Relaxed structures from a DFT study of interstitial C near the interface of SiO2 on 4H-SiC(11-20)

They can include metastable forms and reference structures, such as a clean host or a free molecule. Learned potentials proposed many of the starting structures, and made any amorphous part.

A periodic cell (C81H4O57Si106, charge -2), relaxed in r2SCAN:
248
Lattice="10.6618 0 0 0 10.0772 0 0.455 0.5969 26.1351" pbc="T T T"
Si 2.795 0.16 0.612
C 8.189 2.043 0.571
C 2.807 2.084 0.565
Si 6.446 2.848 0.567
C 6.389 9.587 0.632
C 0.902 4.528 0.744
Si 4.578 5.206 0.719
Si 9.867 5.327 0.734
C 4.54 7.096 0.653
C 10.041 7.192 0.732
Si 6.311 7.722 0.719
C 1.075 9.505 0.739
Si 8.124 0.173 0.777
Si 1.013 2.634 0.764
C 6.366 4.699 0.842
Si 1.166 7.659 0.883
Si 5.44 0.199 2.129
C 5.486 2.098 2.096
Si 3.71 2.692 2.146
Si 9.04 2.714 2.149
Si 0.141 0.169 2.225
C 3.672 4.571 2.217
C 9.022 4.614 2.246
C 7.264 7.149 2.236
Si 9.047 7.766 2.246
C 3.672 9.637 2.175
C 0.14 2.049 2.259
Si 1.894 5.171 2.269
Si 7.256 5.262 2.328
Si 3.717 7.738 2.25
C 9.036 9.639 2.256
C 1.973 7.04 2.365
Si 2.809 0.181 3.732
C 2.822 2.072 3.717
C 8.14 2.094 3.711
Si 6.358 2.709 3.709
C 6.346 9.657 3.711
Si 8.125 0.203 3.771
Si 1.036 2.683 3.784
C 1.02 4.565 3.803
C 6.351 4.595 3.804
Si 4.576 5.216 3.77
Si 9.911 5.215 3.79
C 4.599 7.117 3.771
C 9.91 7.111 3.783
Si 1.03 7.728 3.826
Si 6.364 7.773 3.761
C 1.037 9.615 3.759
Si 0.138 0.169 5.303
Si 5.472 0.195 5.279
C 0.139 2.063 5.312
C 5.477 2.081 5.272
Si 3.701 2.698 5.274
Si 9.02 2.703 5.286
C 3.695 4.587 5.305
C 9.019 4.59 5.318
Si 1.919 5.214 5.33
Si 7.239 5.225 5.327
C 1.915 7.107 5.343
C 7.237 7.126 5.307
Si 3.691 7.741 5.304
Si 9.017 7.745 5.315
C 3.693 9.63 5.284
C 9.018 9.631 5.3
Si 2.808 0.181 6.833
Si 8.128 0.18 6.835
C 2.807 2.075 6.822
C 8.133 2.075 6.831
Si 6.357 2.699 6.831
Si 4.58 5.222 6.845
C 4.575 7.116 6.838
Si 6.352 7.748 6.844
C 1.025 9.626 6.848
C 6.353 9.633 6.826
Si 1.026 2.697 6.852
C 1.03 4.584 6.86
C 6.358 4.589 6.86
Si 9.914 5.216 6.852
C 9.903 7.114 6.852
Si 1.02 7.74 6.86
C 5.466 2.073 8.38
C 10.796 2.075 8.4
Si 3.689 2.696 8.37
Si 9.019 2.701 8.375
C 3.695 4.585 8.386
C 9.028 4.588 8.386
Si 1.918 5.217 8.394
Si 7.25 5.22 8.393
C 1.909 7.113 8.396
C 7.24 7.116 8.379
Si 3.689 7.741 8.374
Si 9.016 7.741 8.384
C 3.687 9.625 8.376
C 9.017 9.63 8.384
Si 5.463 10.254 8.369
Si 10.797 10.261 8.392
C 2.794 2.065 9.905
C 8.126 2.077 9.922
Si 1.02 2.698 9.945
Si 6.347 2.699 9.927
C 1.032 4.586 9.941
C 6.368 4.586 9.931
Si 4.589 5.21 9.921
Si 9.916 5.222 9.917
C 4.582 7.106 9.901
C 9.915 7.115 9.921
Si 1.029 7.741 9.929
Si 6.357 7.743 9.908
C 1.018 9.63 9.933
C 6.346 9.631 9.924
Si 2.796 10.248 9.914
Si 8.128 10.26 9.92
Si 3.675 2.689 11.431
C 7.272 7.114 11.44
Si 3.698 7.725 11.425
C 5.45 2.076 11.483
C 10.779 2.088 11.514
Si 9.007 2.7 11.461
C 3.7 4.572 11.462
C 9.039 4.588 11.458
Si 1.932 5.22 11.477
Si 7.259 5.218 11.455
C 1.922 7.112 11.463
Si 9.044 7.749 11.457
C 3.679 9.613 11.467
C 9.009 9.633 11.46
Si 5.445 10.263 11.467
Si 10.785 10.266 11.469
C 2.738 2.045 12.922
C 4.648 7.048 12.903
Si 6.388 7.75 12.949
C 8.085 2.053 12.997
Si 6.331 2.694 13.04
C 6.38 4.578 13.023
Si 4.598 5.172 13
Si 9.952 5.237 12.967
C 9.948 7.121 13.006
Si 1.069 7.755 13.007
C 1.001 9.63 13.019
C 6.315 9.635 13.002
Si 2.772 10.244 13.001
Si 8.088 10.23 12.993
Si 1.019 2.735 13.068
C 1.084 4.63 13.055
Si 3.569 2.603 14.442
Si 8.972 2.742 14.437
Si 3.857 7.69 14.398
C 9.039 4.622 14.483
Si 7.285 5.305 14.496
C 2.073 7.215 14.534
C 7.261 7.165 14.505
Si 9.019 7.712 14.525
C 3.721 9.532 14.495
C 8.992 9.567 14.484
Si 10.702 10.224 14.519
C 5.356 2.044 14.568
C 10.715 2.043 14.602
C 3.729 4.506 14.595
Si 1.995 5.332 14.594
Si 5.451 10.23 14.579
H 8.503 9.944 15.389
H 2.869 2.108 15.645
O 4.758 7.262 15.74
O 0.964 5.061 15.832
O 3.072 9.468 15.84
O 5.469 2.695 15.898
O 6.437 5.011 15.87
Si 10.018 5.323 15.911
O 9.702 6.933 15.859
O 0.567 9.478 15.882
O 6.192 9.47 15.853
O 0.321 2.427 16.026
O 8.431 2.36 15.963
Si 4.99 4.286 15.984
Si 6.294 7.823 15.966
Si 1.785 8.41 15.957
Si 9.656 2.82 16.946
O 9.6 4.441 17.227
O 1.652 7.593 17.343
O 4.354 4.612 17.428
O 6.947 7.481 17.425
O 9.597 2.086 18.355
Si 1.74 7.787 18.934
Si 7.2 8.079 18.917
Si 4.553 4.278 18.982
O 8.629 8.863 18.977
O 3.319 8.032 19.201
O 5.893 8.998 19.205
O 3.934 2.847 19.325
O 6.125 4.253 19.339
O 0.654 8.923 19.347
O 3.76 10.441 19.505
O 1.417 6.468 19.83
Si 4.412 9.024 19.84
Si 9.289 2.107 19.934
O 3.798 5.365 19.884
Si 9.857 9.206 20
O 7.293 6.998 20.108
Si 3.302 1.696 20.228
O 7.737 2.396 20.248
O 1.706 1.921 20.269
O 9.702 0.658 20.463
O 10.178 3.206 20.716
Si 6.82 3.649 20.672
Si 2.499 5.705 20.777
Si 1.002 2.963 21.289
O 1.799 4.368 21.334
O 7.69 4.797 21.37
O 9.779 8.403 21.387
O 4.515 8.714 21.423
Si 7.203 6.317 21.582
O 5.675 3.262 21.727
O 3.754 1.609 21.776
O 3.03 6.607 22.017
O 5.671 6.449 22.082
Si 4.405 7.406 22.378
Si 4.976 2.15 22.666
O 8.212 6.917 22.681
O 1.025 2.332 22.782
Si 9.025 8.296 22.808
O 6.06 1.02 22.977
O 7.918 9.421 23.111
Si 7.313 0.599 23.93
O 8.478 1.732 23.9
O 4.412 7.898 23.906
O 4.412 2.798 24.02
H 6.513 3.255 24.027
O 10.153 8.266 23.964
O 10.037 3.799 24.072
Si 0.869 3.174 24.155
O 2.22 4.078 24.318
O 6.972 5.194 24.328
C 7.091 3.826 24.724
Si 8.775 3.054 24.826
Si 3.614 3.661 25.124
Si 3.958 8.357 25.385
Si 10.293 8.945 25.424
O 6.523 10.604 25.378
O 4.341 5.062 25.53
Si 7.684 6.022 25.534
O 7.483 7.636 25.503
O 0.941 9.945 25.511
O 3.869 9.997 25.456
O 0.784 2.449 25.602
O 9.269 5.656 25.623
O 9.102 10.017 25.592
O 2.468 7.74 25.689
H 1.894 5.521 26.016

A periodic cell (C81H4O57Si106, charge -2), relaxed in r2SCAN:
248
Lattice="10.6618 0 0 0 10.0772 0 0.455 0.5969 26.1351" pbc="T T T"
Si 2.882 0.057 0.542
C 2.862 2.104 0.504
C 8.118 2.124 0.524
C 6.452 9.563 0.642
Si 8.149 0.231 0.712
Si 1.057 2.635 0.731
Si 6.373 7.67 0.725
C 1.113 9.518 0.746
Si 6.351 2.75 0.795
C 0.953 4.529 0.758
Si 4.692 5.295 0.793
Si 9.927 5.357 0.755
C 4.644 7.15 0.833
C 10.068 7.226 0.759
C 6.419 4.581 0.924
Si 1.217 7.671 0.866
Si 3.714 2.695 2.137
Si 9.054 2.752 2.124
Si 0.166 0.185 2.207
Si 5.457 0.172 2.166
Si 9.08 7.784 2.245
C 3.691 9.655 2.234
C 9.048 9.677 2.235
C 0.157 2.07 2.254
C 5.475 2.052 2.271
C 3.72 4.562 2.273
C 9.086 4.636 2.29
Si 1.956 5.181 2.262
C 7.321 7.127 2.277
Si 3.755 7.763 2.284
Si 7.314 5.237 2.353
C 2.014 7.055 2.379
Si 2.823 0.198 3.746
C 2.817 2.084 3.736
C 8.159 2.107 3.723
C 6.382 9.634 3.741
Si 8.152 0.212 3.751
Si 1.043 2.703 3.779
Si 6.371 2.708 3.778
C 1.057 4.582 3.822
Si 4.601 5.217 3.794
Si 9.959 5.233 3.806
C 4.635 7.119 3.829
C 9.954 7.134 3.807
Si 1.072 7.736 3.818
Si 6.403 7.746 3.782
C 1.053 9.627 3.773
C 6.38 4.594 3.853
Si 0.158 0.185 5.3
Si 5.485 0.185 5.284
C 0.152 2.077 5.328
C 5.486 2.078 5.326
Si 3.706 2.705 5.281
Si 9.041 2.712 5.284
C 3.717 4.59 5.348
C 9.049 4.599 5.342
Si 1.947 5.218 5.335
Si 7.269 5.227 5.35
C 7.283 7.123 5.341
Si 3.727 7.743 5.326
Si 9.052 7.75 5.319
C 3.71 9.634 5.313
C 9.038 9.642 5.31
C 1.95 7.116 5.364
Si 2.821 0.184 6.839
Si 8.149 0.188 6.837
C 2.817 2.078 6.842
C 8.148 2.082 6.844
C 6.373 9.632 6.847
Si 1.04 2.702 6.857
Si 6.369 2.703 6.854
C 1.048 4.59 6.882
C 6.379 4.591 6.89
Si 4.603 5.221 6.864
Si 9.936 5.224 6.862
C 4.609 7.117 6.874
C 9.939 7.121 6.871
Si 1.053 7.742 6.869
Si 6.383 7.743 6.853
C 1.042 9.632 6.861
C 0.146 2.079 8.415
C 5.477 2.076 8.405
Si 3.699 2.699 8.376
Si 9.032 2.703 8.382
C 3.711 4.586 8.411
C 9.043 4.591 8.404
Si 1.937 5.219 8.406
Si 7.268 5.22 8.405
C 1.94 7.116 8.414
C 7.272 7.116 8.4
Si 3.716 7.738 8.387
Si 9.046 7.742 8.39
C 3.703 9.627 8.395
C 9.033 9.632 8.391
Si 0.149 10.262 8.389
Si 5.48 10.259 8.38
C 2.804 2.068 9.917
C 8.137 2.076 9.932
Si 6.36 2.697 9.941
Si 4.602 5.213 9.936
Si 9.936 5.219 9.926
C 4.609 7.108 9.921
C 9.941 7.115 9.934
Si 1.05 7.74 9.935
Si 6.384 7.738 9.921
C 1.029 9.633 9.944
C 6.362 9.628 9.932
Si 2.808 10.253 9.924
Si 8.14 10.258 9.92
Si 1.03 2.7 9.954
C 1.048 4.587 9.955
C 6.378 4.586 9.95
Si 3.68 2.687 11.445
Si 3.72 7.72 11.439
C 5.457 2.074 11.494
C 10.788 2.089 11.528
Si 9.018 2.7 11.464
C 3.712 4.569 11.478
C 9.052 4.588 11.465
Si 1.946 5.217 11.483
Si 7.273 5.215 11.47
C 1.945 7.112 11.47
C 7.296 7.112 11.454
Si 9.066 7.744 11.463
C 3.691 9.611 11.473
C 9.021 9.63 11.465
Si 5.457 10.259 11.463
Si 10.797 10.267 11.48
C 2.747 2.04 12.933
C 4.664 7.041 12.915
C 8.096 2.053 12.998
Si 6.343 2.692 13.046
C 6.392 4.574 13.028
Si 4.612 5.164 13.015
Si 9.966 5.238 12.974
C 9.968 7.121 13.011
Si 1.087 7.749 13.014
Si 6.397 7.744 12.959
C 1.01 9.627 13.022
C 6.316 9.635 13.002
Si 2.777 10.237 13.005
Si 8.095 10.233 12.993
Si 1.029 2.731 13.082
C 1.096 4.627 13.06
Si 8.978 2.74 14.443
Si 3.868 7.679 14.411
Si 3.581 2.598 14.455
C 9.051 4.617 14.48
Si 7.302 5.302 14.497
C 2.085 7.204 14.531
C 7.276 7.161 14.501
Si 9.033 7.705 14.531
C 3.728 9.519 14.502
C 8.996 9.561 14.477
Si 10.704 10.225 14.52
C 5.369 2.038 14.58
C 10.717 2.041 14.616
C 3.74 4.501 14.605
Si 2.002 5.325 14.607
Si 5.46 10.218 14.597
H 8.504 9.935 15.382
H 2.88 2.086 15.649
O 4.772 7.254 15.744
O 0.968 5.038 15.832
O 3.065 9.455 15.832
O 6.213 9.454 15.848
O 8.411 2.359 15.95
O 5.475 2.69 15.897
O 6.457 4.998 15.861
Si 10.024 5.31 15.921
O 9.713 6.922 15.853
O 0.57 9.475 15.87
O 0.294 2.412 16.047
Si 5.006 4.287 16.004
Si 6.313 7.804 15.976
Si 1.774 8.393 15.957
Si 9.617 2.807 16.969
O 9.586 4.433 17.224
O 1.562 7.54 17.296
O 4.398 4.627 17.441
O 6.983 7.432 17.405
O 9.492 2.079 18.367
Si 1.686 7.667 18.901
Si 7.147 8.068 18.909
Si 4.528 4.18 18.986
O 8.588 8.824 18.991
O 5.817 8.998 19.021
O 3.882 2.728 19.137
O 3.283 7.877 19.072
O 3.563 10.315 19.263
O 6.078 4.125 19.406
O 0.612 8.802 19.356
O 1.367 6.314 19.733
Si 4.327 8.957 19.662
O 3.746 5.218 19.907
Si 9.248 2.067 19.97
Si 9.826 9.136 20.021
Si 3.236 1.583 20.051
O 7.16 7.02 20.124
O 1.662 1.887 20.215
O 9.704 0.606 20.433
O 7.72 2.365 20.357
O 10.159 3.161 20.719
Si 6.767 3.599 20.785
Si 2.436 5.614 20.761
O 4.483 8.665 21.22
Si 0.977 2.879 21.302
O 1.76 4.289 21.372
O 7.581 4.83 21.412
O 9.725 8.344 21.408
O 3.808 1.425 21.532
Si 7.074 6.35 21.614
O 5.649 3.153 21.839
O 2.918 6.634 21.904
O 5.549 6.453 22.108
Si 4.28 7.457 22.295
Si 4.902 1.927 22.595
O 8.047 7.004 22.725
O 0.948 2.191 22.77
O 5.958 0.78 22.919
Si 8.988 8.313 22.854
O 8.068 9.591 23.146
O 4.162 8.177 23.692
Si 7.205 0.635 23.94
O 8.015 2.044 23.93
O 4.136 2.339 23.927
O 9.978 3.722 24.004
O 10.135 8.227 23.991
Si 0.765 3.042 24.155
O 2.091 3.953 24.27
O 4.444 4.815 24.449
O 7.551 4.577 24.463
Si 8.589 3.321 24.76
Si 3.578 3.522 24.867
C 4.638 5.973 25.259
Si 4.042 7.797 25.311
Si 10.319 8.963 25.424
O 6.507 10.48 25.399
Si 7.676 5.826 25.542
O 0.976 9.952 25.525
O 9.174 10.117 25.529
O 7.542 7.489 25.555
O 3.944 9.754 25.579
O 0.703 2.429 25.656
O 9.332 5.64 25.696
O 2.408 7.665 25.695
H 6.012 2.938 25.757
H 1.959 5.522 26.035

A periodic cell (C81H4O57Si106, charge -2), relaxed in r2SCAN:
248
Lattice="10.6618 0 0 0 10.0772 0 0.455 0.5969 26.1351" pbc="T T T"
C 2.833 2.11 0.612
C 8.135 2.055 0.552
C 4.545 7.192 0.634
Si 2.776 0.199 0.654
Si 9.877 5.337 0.712
Si 6.314 7.78 0.742
C 6.381 9.638 0.705
Si 8.111 0.196 0.778
Si 1.036 2.654 0.787
Si 6.337 2.716 0.8
C 0.912 4.537 0.763
C 6.435 4.535 0.778
C 10.039 7.202 0.759
C 1.06 9.518 0.782
Si 1.164 7.669 0.905
Si 9.018 2.735 2.136
Si 0.114 0.177 2.247
Si 5.402 0.209 2.203
Si 3.699 2.762 2.199
C 9.017 4.626 2.239
Si 3.706 7.693 2.238
Si 9.028 7.755 2.247
C 3.647 9.623 2.217
C 0.119 2.062 2.277
C 5.443 2.067 2.301
C 3.641 4.56 2.294
Si 1.942 5.155 2.279
Si 7.225 5.217 2.255
C 7.247 7.123 2.25
C 9.011 9.643 2.273
C 1.965 7.036 2.386
C 8.126 2.096 3.733
Si 4.542 5.194 3.727
C 6.339 9.629 3.748
Si 2.785 0.179 3.758
Si 8.109 0.203 3.774
C 2.783 2.057 3.762
Si 1.013 2.696 3.801
Si 6.34 2.716 3.785
C 0.988 4.572 3.825
C 6.338 4.596 3.81
Si 9.897 5.212 3.783
C 4.597 7.108 3.784
C 9.901 7.113 3.8
Si 1.024 7.718 3.824
Si 6.358 7.737 3.777
C 1.013 9.61 3.789
Si 0.121 0.176 5.315
Si 5.451 0.182 5.292
C 0.116 2.066 5.341
C 5.455 2.075 5.334
Si 3.673 2.701 5.29
Si 9.006 2.705 5.29
C 3.682 4.587 5.34
C 8.998 4.59 5.33
Si 1.907 5.204 5.327
Si 7.22 5.22 5.32
C 7.24 7.117 5.333
Si 3.691 7.727 5.302
Si 9.01 7.738 5.318
C 3.679 9.618 5.311
C 9.001 9.631 5.322
C 1.912 7.104 5.36
Si 2.79 0.177 6.839
Si 8.116 0.182 6.846
Si 6.348 7.736 6.848
C 2.786 2.07 6.851
C 8.116 2.076 6.851
Si 1.01 2.695 6.863
Si 6.338 2.7 6.856
C 1.012 4.582 6.881
C 6.344 4.587 6.877
Si 4.566 5.212 6.851
Si 9.899 5.215 6.85
C 4.576 7.109 6.856
C 9.905 7.113 6.866
Si 1.021 7.733 6.867
C 1.011 9.622 6.867
C 6.341 9.626 6.85
C 5.45 2.073 8.41
C 10.779 2.073 8.42
Si 3.672 2.695 8.379
Si 9.004 2.699 8.385
C 3.682 4.583 8.409
C 9.013 4.587 8.4
Si 1.907 5.213 8.402
Si 7.237 5.216 8.393
C 1.912 7.11 8.411
C 7.243 7.112 8.395
Si 3.688 7.732 8.377
Si 9.017 7.737 8.388
C 3.676 9.621 8.392
C 9.006 9.626 8.396
Si 5.452 10.255 8.382
Si 10.783 10.257 8.394
C 2.78 2.066 9.92
C 8.112 2.074 9.938
Si 6.336 2.696 9.941
C 6.353 4.585 9.946
Si 4.577 5.211 9.931
Si 9.909 5.216 9.921
C 4.585 7.106 9.913
C 9.916 7.112 9.932
Si 1.026 7.737 9.934
Si 6.36 7.736 9.918
C 1.006 9.629 9.946
C 6.339 9.626 9.932
Si 2.785 10.25 9.922
Si 8.116 10.256 9.923
Si 1.006 2.697 9.954
C 1.022 4.585 9.955
Si 3.661 2.688 11.443
Si 3.7 7.72 11.435
C 5.438 2.075 11.495
C 10.766 2.088 11.527
Si 8.996 2.7 11.468
C 3.691 4.57 11.476
C 9.029 4.588 11.466
Si 1.924 5.217 11.482
Si 7.251 5.215 11.467
C 1.925 7.112 11.471
C 7.275 7.113 11.452
Si 9.046 7.743 11.462
C 3.672 9.611 11.47
C 9.001 9.631 11.468
Si 5.437 10.26 11.462
Si 10.777 10.266 11.482
C 2.729 2.043 12.931
C 4.646 7.044 12.913
C 8.079 2.057 13.008
Si 6.325 2.696 13.044
C 6.374 4.579 13.03
Si 4.593 5.167 13.013
Si 9.945 5.24 12.975
C 9.951 7.123 13.011
Si 6.381 7.747 12.957
Si 1.071 7.751 13.017
C 0.994 9.628 13.024
C 6.301 9.638 12.999
Si 2.76 10.24 13
Si 8.079 10.236 12.996
Si 1.011 2.733 13.072
C 1.076 4.63 13.061
Si 3.859 7.688 14.411
Si 3.563 2.602 14.45
Si 8.968 2.742 14.453
C 9.033 4.622 14.487
Si 7.282 5.31 14.503
C 2.075 7.213 14.538
C 7.261 7.169 14.503
Si 9.018 7.712 14.531
C 3.716 9.529 14.493
C 8.984 9.568 14.48
Si 10.694 10.225 14.525
C 5.351 2.046 14.573
C 10.712 2.046 14.602
C 3.722 4.505 14.603
Si 1.989 5.333 14.606
Si 5.444 10.229 14.586
H 8.493 9.941 15.386
H 2.872 2.091 15.65
O 4.765 7.275 15.748
O 0.956 5.063 15.835
O 3.055 9.481 15.821
O 6.199 9.478 15.844
O 5.474 2.697 15.887
O 6.432 5.015 15.869
Si 10.011 5.327 15.921
O 9.702 6.937 15.857
O 0.558 9.471 15.878
O 0.326 2.443 16.012
O 8.44 2.357 15.977
Si 4.987 4.288 16.002
Si 6.306 7.83 15.978
Si 1.779 8.406 15.969
Si 9.671 2.825 16.959
O 9.591 4.447 17.226
O 1.654 7.579 17.337
O 4.355 4.604 17.436
O 6.997 7.496 17.406
O 9.667 2.099 18.36
Si 1.771 7.772 18.939
Si 7.221 8.097 18.916
Si 4.562 4.252 18.997
O 8.664 8.853 18.997
O 3.356 8.023 19.144
O 5.913 9.036 19.127
O 3.941 2.818 19.301
O 6.133 4.208 19.33
O 0.686 8.911 19.335
O 3.759 10.428 19.509
O 1.45 6.45 19.822
Si 4.443 9.017 19.805
Si 9.34 2.116 19.945
O 3.809 5.339 19.889
Si 9.901 9.205 20.019
O 7.25 7.002 20.08
Si 3.322 1.685 20.243
O 7.784 2.398 20.206
O 1.727 1.918 20.269
O 9.752 0.665 20.444
Si 6.851 3.627 20.669
O 10.215 3.202 20.752
Si 2.521 5.689 20.797
Si 1.042 2.94 21.323
O 7.694 4.806 21.328
O 1.825 4.354 21.362
O 9.861 8.457 21.426
O 4.584 8.686 21.364
Si 7.202 6.322 21.568
O 5.759 3.179 21.741
O 3.775 1.634 21.786
O 5.661 6.425 22.049
O 3.05 6.618 22.002
Si 4.426 7.424 22.382
O 8.326 6.885 22.556
Si 5.019 2.114 22.699
O 1.093 2.257 22.79
Si 9.053 8.286 22.821
O 5.988 0.887 23.016
O 7.939 9.403 23.127
O 4.216 8.082 23.823
O 8.311 1.746 23.922
O 4.505 2.794 24.047
O 10.168 8.269 23.991
Si 7.247 10.598 23.978
O 10.094 3.656 24.067
Si 0.925 3.074 24.185
O 2.257 3.995 24.332
O 7.633 4.144 24.407
C 6.593 6.753 24.748
Si 8.753 3.041 24.78
Si 3.673 3.649 25.133
Si 7.764 5.527 25.276
O 4.35 5.088 25.397
Si 3.942 8.456 25.363
O 6.473 10.52 25.437
O 9.382 5.684 25.546
O 7.461 7.841 25.508
Si 10.274 8.944 25.45
O 3.822 10.092 25.472
O 0.918 9.957 25.566
O 9.096 10.041 25.603
O 0.82 2.41 25.66
O 2.475 7.792 25.718
H 5.996 2.812 25.814
H 1.929 5.515 26.042
Si 5.461 6.073 26.117

A periodic cell (C81H4O57Si106, charge -2), relaxed in r2SCAN:
248
Lattice="10.6618 0 0 0 10.0772 0 0.455 0.5969 26.1351" pbc="T T T"
C 8.108 2.116 0.521
Si 2.824 0.152 0.598
C 2.836 2.113 0.557
C 6.42 9.531 0.608
Si 8.117 0.219 0.704
Si 1.042 2.647 0.742
Si 4.593 5.224 0.698
C 4.565 7.111 0.666
Si 6.324 7.631 0.655
Si 6.332 2.748 0.767
C 0.93 4.538 0.765
Si 9.931 5.365 0.769
C 10.052 7.235 0.751
C 1.081 9.542 0.769
C 6.381 4.598 0.866
Si 1.188 7.696 0.875
Si 5.441 0.162 2.148
Si 9.032 2.744 2.119
Si 0.129 0.191 2.217
Si 3.698 2.687 2.151
C 7.278 7.12 2.227
Si 3.734 7.732 2.213
Si 9.048 7.781 2.227
C 3.675 9.636 2.217
C 9.016 9.67 2.23
C 5.464 2.046 2.256
C 0.128 2.072 2.255
C 3.706 4.556 2.25
C 9.052 4.633 2.276
Si 1.936 5.172 2.253
Si 7.276 5.232 2.32
C 1.994 7.046 2.363
Si 2.807 0.18 3.741
Si 8.128 0.205 3.747
C 2.8 2.069 3.739
C 8.139 2.098 3.719
C 6.36 9.624 3.726
Si 1.023 2.693 3.777
Si 6.353 2.694 3.768
C 1.036 4.574 3.813
C 6.361 4.581 3.828
Si 4.586 5.204 3.769
Si 9.932 5.222 3.796
C 4.614 7.107 3.775
C 9.925 7.124 3.787
Si 1.048 7.726 3.805
Si 6.38 7.737 3.753
C 1.032 9.618 3.767
Si 0.139 0.173 5.297
Si 5.467 0.172 5.274
C 0.134 2.065 5.323
C 5.469 2.064 5.316
Si 3.689 2.69 5.277
Si 9.023 2.699 5.278
C 3.698 4.579 5.326
C 9.03 4.586 5.332
Si 1.926 5.207 5.325
Si 7.251 5.213 5.33
C 1.929 7.104 5.348
C 7.26 7.11 5.314
Si 3.708 7.728 5.295
Si 9.031 7.738 5.306
C 3.692 9.618 5.301
C 9.018 9.63 5.301
Si 2.804 0.168 6.831
Si 8.132 0.174 6.832
C 2.8 2.063 6.836
C 8.131 2.068 6.837
Si 6.353 2.687 6.846
Si 4.585 5.206 6.849
C 4.59 7.102 6.847
Si 6.364 7.728 6.837
C 6.355 9.617 6.835
Si 1.023 2.688 6.852
C 1.03 4.576 6.872
C 6.361 4.576 6.873
Si 9.918 5.21 6.854
C 9.919 7.107 6.857
Si 1.035 7.728 6.859
C 1.024 9.617 6.853
C 5.462 2.059 8.396
C 10.792 2.062 8.407
Si 3.683 2.682 8.371
Si 9.015 2.687 8.377
C 3.695 4.571 8.398
C 9.026 4.575 8.395
Si 1.92 5.203 8.398
Si 7.25 5.204 8.394
C 1.923 7.1 8.402
C 7.254 7.1 8.386
Si 3.7 7.72 8.373
Si 9.029 7.726 8.382
C 3.687 9.609 8.384
C 9.017 9.615 8.383
Si 5.464 10.242 8.373
Si 10.794 10.245 8.385
C 2.789 2.05 9.909
C 8.121 2.058 9.924
Si 1.015 2.682 9.948
Si 6.344 2.679 9.936
C 1.032 4.569 9.947
C 6.362 4.568 9.941
Si 4.586 5.195 9.928
Si 9.918 5.201 9.92
C 4.592 7.09 9.908
C 9.924 7.097 9.925
Si 1.034 7.722 9.929
Si 6.368 7.719 9.914
C 1.014 9.614 9.936
C 6.346 9.61 9.924
Si 2.793 10.234 9.918
Si 8.125 10.239 9.915
Si 3.666 2.667 11.44
C 7.279 7.093 11.45
Si 3.705 7.7 11.434
C 5.443 2.054 11.487
C 10.773 2.068 11.518
Si 9.002 2.68 11.459
C 3.697 4.55 11.471
C 9.035 4.568 11.458
Si 1.93 5.197 11.479
Si 7.256 5.195 11.467
C 1.929 7.092 11.464
Si 9.05 7.724 11.46
C 3.677 9.591 11.466
C 9.005 9.611 11.459
Si 5.442 10.238 11.46
Si 10.782 10.246 11.476
C 2.734 2.018 12.925
C 4.647 7.02 12.911
C 8.082 2.032 12.991
Si 6.328 2.67 13.043
C 6.376 4.553 13.025
Si 4.596 5.142 13.015
Si 9.948 5.217 12.972
C 9.951 7.1 13.007
Si 1.072 7.727 13.015
Si 6.382 7.721 12.963
C 0.995 9.604 13.017
C 6.301 9.612 12.998
Si 2.763 10.214 13.002
Si 8.08 10.211 12.991
Si 1.015 2.709 13.073
C 1.08 4.605 13.054
Si 3.567 2.573 14.45
Si 8.967 2.717 14.436
Si 3.853 7.657 14.413
C 9.033 4.594 14.477
Si 7.28 5.279 14.504
C 7.257 7.138 14.51
C 2.07 7.18 14.533
Si 9.015 7.682 14.532
C 3.711 9.497 14.501
C 8.982 9.539 14.473
Si 10.692 10.198 14.519
C 5.355 2.013 14.574
C 10.707 2.017 14.601
C 3.724 4.475 14.605
Si 1.988 5.302 14.606
Si 5.445 10.192 14.598
H 8.49 9.914 15.378
H 2.866 2.055 15.64
O 4.757 7.23 15.744
O 0.952 5.016 15.827
O 3.049 9.433 15.829
O 6.197 9.431 15.849
O 8.41 2.329 15.943
O 5.46 2.66 15.891
O 6.43 4.972 15.865
Si 10.009 5.288 15.92
O 9.7 6.899 15.851
O 0.556 9.442 15.867
O 0.295 2.398 16.021
Si 4.982 4.253 16.019
Si 6.295 7.781 16
Si 1.764 8.362 15.975
Si 9.624 2.779 16.955
O 9.575 4.403 17.218
O 1.568 7.515 17.32
O 6.956 7.41 17.433
O 4.355 4.556 17.456
O 9.541 2.031 18.34
Si 1.738 7.706 18.927
Si 4.536 4.177 19.023
O 3.321 7.973 19.027
Si 7.158 8.032 18.95
O 8.622 8.752 18.987
O 5.865 8.992 19.095
O 3.941 2.711 19.261
O 0.64 8.837 19.341
O 6.109 4.18 19.366
O 3.727 10.298 19.645
O 1.44 6.402 19.84
Si 4.415 8.861 19.836
Si 9.262 2.046 19.938
O 3.771 5.243 19.929
Si 9.849 9.124 20.006
Si 3.28 1.613 20.234
O 1.682 1.856 20.232
O 7.16 7 20.183
O 7.727 2.363 20.271
O 9.679 0.587 20.424
O 10.166 3.139 20.691
Si 6.824 3.624 20.72
Si 2.487 5.628 20.84
Si 0.982 2.872 21.287
O 1.753 4.282 21.34
O 4.621 8.278 21.277
O 7.691 4.805 21.367
O 9.765 8.355 21.408
Si 7.136 6.299 21.662
O 3.687 1.673 21.781
O 5.704 3.213 21.78
O 2.981 6.501 22.084
O 5.683 6.299 22.334
Si 4.362 7.258 22.625
Si 4.944 2.105 22.682
O 8.157 6.952 22.738
O 0.935 2.201 22.766
Si 9.011 8.313 22.837
O 5.948 0.881 22.917
O 8.021 9.547 23.132
O 4.253 8.564 23.62
Si 7.194 0.631 23.909
O 8.07 2.004 23.925
O 10.015 3.739 24.018
O 10.157 8.265 23.983
O 4.407 2.679 24.058
Si 0.825 3.077 24.133
O 2.162 3.969 24.221
O 7.591 4.549 24.449
O 4.178 6.511 24.444
Si 8.63 3.287 24.742
Si 3.625 3.746 25.014
Si 3.955 8.195 25.209
C 4.322 5.349 25.287
Si 10.316 8.982 25.417
O 6.483 10.471 25.371
Si 7.753 5.783 25.524
O 7.453 7.414 25.472
O 0.954 9.989 25.547
O 9.145 10.103 25.526
O 0.739 2.459 25.636
O 3.886 9.905 25.573
H 6.002 2.927 25.737
O 9.377 5.654 25.679
O 2.411 7.768 25.686
H 1.955 5.516 26.045
